aqueous cleavage of the Si-O bond of Si(OSiH3)2(SiH3)-OSiH3 (a cluster model of silicon's native oxide) by acid hydrolysis with H3O⁺, 3 further explicit waters, etchant at 1 mol/L, an alternative to the lowest path found, direct path with no adduct; r2SCAN-D4/SMD//B3LYP-D4 (remark: this method missed its lab check; probably too high, as the hydronium must stay beside the bond); Gibbs energy barrier at 25 °C (largest rise from the reactants or any minimum reached first): 104.3 kJ/mol
aqueous cleavage of the Si-O bond of Si(OH)3-OCH3 (a cluster model of deposited SiO2) by HF, 3 further explicit waters, etchant at 1 mol/L, an alternative to the lowest path found, associative path; ωB97M-V/SMD//B3LYP-D4 (remark: this method missed its lab check); Gibbs energy barrier at 25 °C (largest rise from the reactants or any minimum reached first): 79.0 kJ/mol
Al–N bond cleavage in Al(OH)₂(H₂O)-NHAl(OH)₂(H₂O) (a cluster model of AlN) by HF₂⁻ in aqueous solution, 3 further explicit waters, etchant at 1 mol/L, a path on which the metal first binds the new group; LC-ωPBE-D3(BJ)/SMD//B3LYP-D4 (remark: this method missed its lab check; the metal has fewer neighbors than in many solids, so may react far more easily than its film; the metal may hold too few waters; ωB97M-V's barriers on metals are below measured ones; forms with a further bridge, which can be much lower, were left out); Gibbs energy barrier at 25 °C (largest rise from the reactants or any minimum reached first): 46.0 kJ/mol; log10 of the Eyring rate per bond in s⁻¹ (25 °C, 1 mol/L of etchant): 4.7
aqueous Si–O bond cleavage by H2O, assisted by HF, in the low-k organosilicate model cluster Si(OSiH₃)₂(CH₃)-OSiH₃, 3 further explicit waters, etchant at 1 mol/L, an alternative to the lowest path found, associative path; LC-ωPBE-D3(BJ)/SMD//B3LYP-D4 (remark: this method missed its lab check); Gibbs energy barrier at 25 °C (largest rise from the reactants or any minimum reached first): 103.6 kJ/mol
H₃O⁺-assisted hydrolysis of Ga(OH)₂(H₂O)–AsH₂ (a cluster mimicking GaAs) at the Ga–As bond in water, 2 further explicit waters, etchant at 1 mol/L, hydrolysis; PBE0-D3(BJ)/SMD//B3LYP-D4 (remark: this method missed its lab check; the metal has fewer neighbors than in many solids, so may react far more easily than its film; the metal may hold too few waters; ωB97M-V's barriers on metals are below measured ones); Gibbs energy barrier at 25 °C (largest rise from the reactants or any minimum reached first): 62.4 kJ/mol; log10 of the Eyring rate per bond in s⁻¹ (25 °C, 1 mol/L of etchant): 1.9
the aqueous cleavage of the Si-N bond of Si(OH)3-NH2 (a cluster model of silicon nitride) by NH2O⁻, 3 further explicit waters, etchant at 1 mol/L, an alternative to the lowest path found, associative path; DLPNO-CCSD(T)/CBS//B3LYP-D4 plus ωB97M-V/SMD solvation (remark: this method missed its lab check; ωB97M-V's Si-N barriers are far below those from measured etch rates); Gibbs energy barrier at 25 °C (largest rise from the reactants or any minimum reached first): 65.8 kJ/mol
aqueous cleavage of the Si-O bond of SiF3-OAs(OH)2 (a cluster model of arsenic-doped oxide) by acid hydrolysis with H3O⁺, 3 further explicit waters, etchant at 1 mol/L, associative path; r2SCAN-D4/SMD//B3LYP-D4 (remark: this method missed its lab check; probably too high, as the hydronium must stay beside the bond); Gibbs energy barrier at 25 °C (largest rise from the reactants or any minimum reached first): 47.7 kJ/mol; log10 of the Eyring rate per bond in s⁻¹ (25 °C, 1 mol/L of etchant): 4.4
the aqueous cleavage of the Si-H bond of Si(SiH3)3-H (a cluster model of silicon) by water, 3 further explicit waters, in pure water, an alternative to the lowest path found, direct path with no adduct; LC-ωPBE-D3(BJ)/SMD//B3LYP-D4 (remark: this method missed its lab check); Gibbs energy barrier at 25 °C (largest rise from the reactants or any minimum reached first): 147.2 kJ/mol
aqueous-phase reaction of H2O with Si(SiH₃)F₂-SiH₃ (Si cluster model) that breaks the Si-Si bond, 3 further explicit waters, in pure water, associative path; LC-ωPBE-D3(BJ)/SMD//B3LYP-D4 (remark: this method missed its lab check); Gibbs energy barrier at 25 °C (largest rise from the reactants or any minimum reached first): 90.7 kJ/mol; log10 of the Eyring rate per bond in s⁻¹ (25 °C, in pure water): -3.1
the aqueous cleavage of the Si-N bond of Si(NH2)2(OH)-NH2 (a cluster model of silicon nitride) by HF2⁻, 3 further explicit waters, etchant at 1 mol/L, associative path; r2SCAN-D4/SMD//B3LYP-D4 (remark: this method missed its lab check; ωB97M-V's Si-N barriers are far below those from measured etch rates); Gibbs energy barrier at 25 °C (largest rise from the reactants or any minimum reached first): 28.9 kJ/mol; log10 of the Eyring rate per bond in s⁻¹ (25 °C, 1 mol/L of etchant): 7.7
the aqueous cleavage of the Si-H bond of Si(GeH3)2(SiH3)-H (a cluster model of SiGe) by water, 3 further explicit waters, in pure water, associative path; LC-ωPBE-D3(BJ)/SMD//B3LYP-D4 (remark: this method missed its lab check); Gibbs energy barrier at 25 °C (largest rise from the reactants or any minimum reached first): 143.8 kJ/mol; log10 of the Eyring rate per bond in s⁻¹ (25 °C, in pure water): -12.4
aqueous cleavage of the Ge-Si bond of Ge(OSiH3)2(SiH3)-SiH3 (a cluster model of SiGe under its native oxide) by HF, 3 further explicit waters, etchant at 1 mol/L, an alternative to the lowest path found, direct path with no adduct; r2SCAN-D4/SMD//B3LYP-D4 (remark: this method missed its lab check; ωB97M-V's barriers for Ge and SiGe are far above those from measured etch rates); Gibbs energy barrier at 25 °C (largest rise from the reactants or any minimum reached first): 148.3 kJ/mol
HF₂⁻ attack in water that cleaves the Si–O bond of SiF₃-OGe(OH)₃ (a molecular model of SiGe oxide), 3 further explicit waters, etchant at 1 mol/L, associative path; ωB97M-V/SMD//B3LYP-D4 (remark: this method missed its lab check); Gibbs energy barrier at 25 °C (largest rise from the reactants or any minimum reached first): 23.9 kJ/mol; log10 of the Eyring rate per bond in s⁻¹ (25 °C, 1 mol/L of etchant): 8.6
aqueous SiF₃-H + H2O reaction (Si-H cleavage), 3 further explicit waters, in pure water, associative path; ωB97M-V/SMD//B3LYP-D4 (remark: this method missed its lab check); Gibbs energy barrier at 25 °C (largest rise from the reactants or any minimum reached first): 64.2 kJ/mol; log10 of the Eyring rate per bond in s⁻¹ (25 °C, in pure water): 1.5
cleavage of the Ti–O bond by HF in water for the Ti(OH)₂F-OTi(OH)₃ cluster model of TiO₂, 3 further explicit waters, etchant at 1 mol/L, a path on which the metal first binds the new group; ωB97M-V/C-PCM//B3LYP-D4 (remark: this method missed its lab check; the metal has fewer neighbors than in many solids, so may react far more easily than its film; the metal may hold too few waters; ωB97M-V's barriers on metals are below measured ones; forms with a further bridge, which can be much lower, were left out); Gibbs energy barrier at 25 °C (largest rise from the reactants or any minimum reached first): 43.2 kJ/mol; log10 of the Eyring rate per bond in s⁻¹ (25 °C, 1 mol/L of etchant): 5.2
aqueous cleavage of the B-O bond of B(OH)2-OSi(OH)3 (a cluster model of borosilicate glass) by HF with HCl, 3 further explicit waters, etchant at 1 mol/L, its parts already together, associative path; ωB97M-V/C-PCM//B3LYP-D4 (remark: this method missed its lab check); Gibbs energy barrier at 25 °C (largest rise from the reactants or any minimum reached first): 36.7 kJ/mol; log10 of the Eyring rate per bond in s⁻¹ (25 °C, 1 mol/L of preassociated etchant): 6.4
reaction of the F⁻ anion with the silicon nitride model compound Si(NH₂)F₂-NH₂ to break the Si–N bond under aqueous conditions, 3 further explicit waters, etchant at 1 mol/L, associative path; r2SCAN-D4/SMD//B3LYP-D4 (remark: this method missed its lab check; ωB97M-V's Si-N barriers are far below those from measured etch rates); Gibbs energy barrier at 25 °C (largest rise from the reactants or any minimum reached first): 47.6 kJ/mol; log10 of the Eyring rate per bond in s⁻¹ (25 °C, 1 mol/L of etchant): 4.4
the aqueous cleavage of the Si-N bond of Si(NH2)3-NHSiF3 (a cluster model of silicon nitride) by OH⁻, 3 further explicit waters, etchant at 1 mol/L, associative path; r2SCAN-D4/SMD//B3LYP-D4 (remark: this method missed its lab check; ωB97M-V's Si-N barriers are far below those from measured etch rates); Gibbs energy barrier at 25 °C (largest rise from the reactants or any minimum reached first): 61.8 kJ/mol; log10 of the Eyring rate per bond in s⁻¹ (25 °C, 1 mol/L of etchant): 2.0
aqueous cleavage of the B-O bond of [B(OH)F2-OSiH3]⁻ (a cluster model of borosilicate glass) by water (helped by H3PO4), 3 further explicit waters, etchant at 1 mol/L, dissociative path; PBE0-D3(BJ)/SMD//B3LYP-D4 (remark: this method missed its lab check); Gibbs energy barrier at 25 °C (largest rise from the reactants or any minimum reached first): 68.1 kJ/mol; log10 of the Eyring rate per bond in s⁻¹ (25 °C, 1 mol/L of etchant): 0.9
Si-H bond oxidation by HOCl in aqueous solution (Si cluster model SiH(SiH₃)₂-H), 3 further explicit waters, etchant at 1 mol/L, one-step oxidation; PBE0-D3(BJ)/SMD//B3LYP-D4 (remark: this method missed its lab check; B3LYP-D4 and ωB97M-V disagree, so the saddle may be misplaced); Gibbs energy barrier at 25 °C (largest rise from the reactants or any minimum reached first): 114.1 kJ/mol; log10 of the Eyring rate per bond in s⁻¹ (25 °C, 1 mol/L of etchant): -7.2
the aqueous cleavage of the Si-O bond of SiF3-OSi(OH)3 (a cluster model of SiO2) by HF2⁻, 3 further explicit waters, etchant at 1 mol/L, associative path; LC-ωPBE-D3(BJ)/SMD//B3LYP-D4 (remark: this method missed its lab check); Gibbs energy barrier at 25 °C (largest rise from the reactants or any minimum reached first): 30.2 kJ/mol; log10 of the Eyring rate per bond in s⁻¹ (25 °C, 1 mol/L of etchant): 7.5
HF₂⁻-mediated Si–N bond breaking in the Si(NHSiH₃)₂F-NHSiH₃ cluster model of silicon nitride in water, 3 further explicit waters, etchant at 1 mol/L, associative path; LC-ωPBE-D3(BJ)/SMD//B3LYP-D4 (remark: this method missed its lab check; ωB97M-V's Si-N barriers are far below those from measured etch rates); Gibbs energy barrier at 25 °C (largest rise from the reactants or any minimum reached first): 48.3 kJ/mol; log10 of the Eyring rate per bond in s⁻¹ (25 °C, 1 mol/L of etchant): 4.3
the aqueous cleavage of the Si-C bond of SiF3-CH(SiH3)2 (a cluster model of SiC or SiCO) by HF, 3 further explicit waters, etchant at 1 mol/L, associative path; r2SCAN-D4/SMD//B3LYP-D4 (remark: this method missed its lab check); Gibbs energy barrier at 25 °C (largest rise from the reactants or any minimum reached first): 135.8 kJ/mol; log10 of the Eyring rate per bond in s⁻¹ (25 °C, 1 mol/L of etchant): -11.0
aqueous oxidation of the Si-C bond of Si(OH)3-CH2SiH3 (a cluster model of SiC or SiCO) by peracetic acid, 3 further explicit waters, etchant at 1 mol/L, multistep oxidation; LC-ωPBE-D3(BJ)/SMD//B3LYP-D4 (remark: this method missed its lab check); Gibbs energy barrier at 25 °C (largest rise from the reactants or any minimum reached first): 181.0 kJ/mol; log10 of the Eyring rate per bond in s⁻¹ (25 °C, 1 mol/L of etchant): -18.9
H₃PO₄-assisted hydrolysis of the Si–N bond in the silicon nitride cluster model SiH(OH)₂-NHSiH₃ in aqueous solution, 3 further explicit waters, etchant at 1 mol/L, associative path; LC-ωPBE-D3(BJ)/SMD//B3LYP-D4 (remark: this method missed its lab check; ωB97M-V's Si-N barriers are far below those from measured etch rates); Gibbs energy barrier at 25 °C (largest rise from the reactants or any minimum reached first): 45.2 kJ/mol; log10 of the Eyring rate per bond in s⁻¹ (25 °C, 1 mol/L of etchant): 4.9
aqueous cleavage of the In-O bond of In(OH)2(H2O)-OIn(OH)2(H2O) (a cluster model of In2O3) by oxalic acid, 3 further explicit waters, etchant at 1 mol/L, a path on which the metal first binds the new group; ωB97M-V/C-PCM//B3LYP-D4 (remark: this method missed its lab check; rough, as its top isn't a saddle; the metal has fewer neighbors than in many solids, so may react far more easily than its film; the metal may hold too few waters; ωB97M-V's barriers on metals are below measured ones; forms with a further bridge, which can be much lower, were left out); Gibbs energy barrier at 25 °C (largest rise from the reactants or any minimum reached first): 72.2 kJ/mol; log10 of the Eyring rate per bond in s⁻¹ (25 °C, 1 mol/L of etchant): 0.2
Si-C cleavage by HF(aq) in Si(OH)₂F-CH₂SiH₃ (cluster model for SiC or SiCO), 3 further explicit waters, etchant at 1 mol/L, direct path with no adduct; r2SCAN-D4/SMD//B3LYP-D4 (remark: this method missed its lab check); Gibbs energy barrier at 25 °C (largest rise from the reactants or any minimum reached first): 138.7 kJ/mol; log10 of the Eyring rate per bond in s⁻¹ (25 °C, 1 mol/L of etchant): -11.5
aqueous cleavage of the Ti-N bond of Ti(OOH)(OH)2-NHTi(OH)3 (a cluster model of titanium nitride in peroxide) by F⁻, 3 further explicit waters, etchant at 1 mol/L, a path on which the metal first binds the new group; r2SCAN-D4/SMD//B3LYP-D4 (remark: this method missed its lab check; the metal has fewer neighbors than in many solids, so may react far more easily than its film; the metal may hold too few waters; ωB97M-V's barriers on metals are below measured ones; forms with a further bridge, which can be much lower, were left out); Gibbs energy barrier at 25 °C (largest rise from the reactants or any minimum reached first): 27.8 kJ/mol; log10 of the Eyring rate per bond in s⁻¹ (25 °C, 1 mol/L of etchant): 7.9
the aqueous cleavage of the Si-O bond of Si(OH)2-O in the ring Si(OH)2O(Si(OH)2O)2 (a cluster model of strained SiO2) by water, 3 further explicit waters, in pure water, associative path; r2SCAN-D4/SMD//B3LYP-D4 (remark: this method missed its lab check); Gibbs energy barrier at 25 °C (largest rise from the reactants or any minimum reached first): 78.7 kJ/mol; log10 of the Eyring rate per bond in s⁻¹ (25 °C, in pure water): -1.0
Ge–O bond cleavage in Ge(OH)₃-OGe(OH)₃ (a cluster model of GeO₂) by HF₂⁻ in aqueous solution, 3 further explicit waters, etchant at 1 mol/L, associative path; PBE0-D3(BJ)/SMD//B3LYP-D4 (remark: this method missed its lab check); Gibbs energy barrier at 25 °C (largest rise from the reactants or any minimum reached first): 23.7 kJ/mol; log10 of the Eyring rate per bond in s⁻¹ (25 °C, 1 mol/L of etchant): 8.6
the aqueous cleavage of the Si-O bond of Si(OH)3-OZr(OH)3 (a cluster model of a silicate of Zr) by water, 3 further explicit waters, in pure water, associative path; r2SCAN-D4/SMD//B3LYP-D4 (remark: this method missed its lab check; the metal has fewer neighbors than in many solids, so may react far more easily than its film; the metal may hold too few waters; forms with a further bridge, which can be much lower, were left out); Gibbs energy barrier at 25 °C (largest rise from the reactants or any minimum reached first): 71.4 kJ/mol; log10 of the Eyring rate per bond in s⁻¹ (25 °C, in pure water): 0.3
reaction Si(GeH₃)(SiH₃)(OH)-H + F⁻ (Si-H cleavage, aqueous, SiGe cluster model), 3 further explicit waters, etchant at 1 mol/L, associative path; ωB97M-V/C-PCM//B3LYP-D4 (remark: this method missed its lab check); Gibbs energy barrier at 25 °C (largest rise from the reactants or any minimum reached first): 75.1 kJ/mol; log10 of the Eyring rate per bond in s⁻¹ (25 °C, 1 mol/L of etchant): -0.4